Computed values

When YSI (space group Pmmn) is calculated with optB86b-vdW, the magnetic moment is 0.00 μB/atom.
When Ta2B (space group I4/mcm) is calculated with r2SCAN meta-GGA, the magnetic moment is 0.00 μB/atom.
When NiSc2Si2 (space group C2/m) is calculated with r2SCAN+rVV10, the magnetic moment is 0.13 μB/atom.
We ran r2SCAN meta-GGA on V3Ru4Si (space group Im-3m) and found that its magnetic moment is 0.32 μB/atom.